Simulation summary

1. a-InGaZnO4 cooled at a rate of 3 × 10¹² K/s, O atom (bonded to 1 In and 2 Ga; 2.87 Å from the defect) at an O vacancy holding one H (charge +1; as H on metal; the missing O was bonded to 1 In, 1 Ga and 1 Zn; nearest metals In at 1.7 Å, Ga at 2.1 Å, Zn at 2.2 Å, Zn at 2.8 Å and Ga at 3.0 Å): r²SCAN (remark: such values missed their lab check; a learned potential made the glass) ¹⁷O NMR quadrupolar coupling parameter C_Q 3.69 MHz, η (EFG) 0.41